Task: estimate the r2SCAN meta-GGA result for La3SnTe2 (C2/c, No. 15).
Answer: volume 35.0 Å³ per atom

Task: estimate the DFT (PBEsol) result for YPt4 (Imma, No. 74).
Answer: volume 16.7 Å³ per atom

Q: What does vdW-DF-cx give for ScInS3 (Cmc21)?
A: The volume is 22.9 Å³ per atom.

Q: What does r2SCAN meta-GGA give for LaIn5 (Immm, No. 71)?
A: The volume is 26.7 Å³ per atom.

Q: What does r2SCAN meta-GGA give for Sr2CaSn2N2 (P2_1/m, No. 11)?
A: The volume is 24.1 Å³ per atom.

Q: What does r2SCAN+rVV10 give for Y3GaS6 (Cmc21)?
A: The volume is 22.6 Å³ per atom.

Q: What does r2SCAN meta-GGA give for In5P3S3 (Cm, No. 8)?
A: The volume is 26.5 Å³ per atom.

Q: What does r2SCAN meta-GGA give for La6MnSn2S14 (P3, No. 143)?
A: The volume is 24.5 Å³ per atom.